1. beta-Si3N4, substitutional As impurity at the N site, charge +1, spin 1/2, on the N site with 3 Si at a mean 1.73 Å, about C3h symmetry, nucleus: As with 3 Si at 2.18 Å, part of the defect and with the most spin: PBEsol on HSE06 geometries (remark: this charge is never the stable one) eQV_zz/h at the ⁷⁵As nucleus 168 MHz, site spin magnetisation (Voronoi-cell integration) 0.545 electrons
2. zinc-blende GaAs (F-43m), vacancy of As next to a vacancy of Ga, charge +1, spin 1/2, about Cs symmetry, nucleus: As with 3 Ga at 2.41 to 2.44 Å, 3.63 Å from the atom with the most spin, mean of 2 alike: HSE06 (remark: sensitive to the k-mesh) eQV_zz/h at the ⁷⁵As nucleus -51.2 MHz, quadrupolar asymmetry parameter ηQ 0.36, site spin magnetisation (Voronoi-cell integration) 0.054 electrons, l = 0 projected spin population in the atom's PAW sphere 0.006 electrons, p-projected spin magnetization within the atom's PAW sphere 0.026 electrons, atomic d spin population ρd (PAW sphere) 0.001 electrons
3. 4H-SiC (P63mc), substitutional As impurity at the Si site neighboring an interstitial O atom, 4H polytype, charge 0, spin 1/2, on the quasi-cubic site of Si, about C1 symmetry, nucleus: As with 4 C at 1.89 to 1.92 Å, part of the defect, 3.66 Å from the atom with the most spin: PBEsol on HSE06 geometries (remark: this charge is never the stable one; probably depends on the cell's size) eQV_zz/h at the ⁷⁵As nucleus -25.7 MHz, site spin magnetisation (Voronoi-cell integration) 0.012 electrons
4. diamond cubic Si (Fd-3m), interstitial As atom, charge 0, spin 1/2, about Cs symmetry, nucleus: As with 3 Si at 2.27 to 2.71 Å, part of the defect and with the most spin: DD-PBE0 on HSE06 geometries eQV_zz/h at the ⁷⁵As nucleus 114 MHz, site spin magnetisation (Voronoi-cell integration) 0.378 electrons
5. alpha-quartz SiO2 (P3221), As on Si's site next to C on O's site, charge 0, spin 1/2, about C1 symmetry, nucleus: As with 2 O at 1.79 to 1.80 Å and 1 C at 1.89 Å, part of the defect, 1.89 Å from the atom with the most spin: PBEsol on HSE06 geometries eQV_zz/h at the ⁷⁵As nucleus -277 MHz, site spin magnetisation (Voronoi-cell integration) 0.029 electrons
6. wurtzite ZnO, substitutional As impurity at the Zn site, charge +2, spin 1/2, about C3v symmetry, nucleus: As with 4 O at 1.79 to 1.86 Å, part of the defect and with the most spin: DD-PBE0 on HSE06 geometries (remark: this charge is never the stable one) eQV_zz/h at the ⁷⁵As nucleus -19.8 MHz, site spin magnetisation (Voronoi-cell integration) 0.215 electrons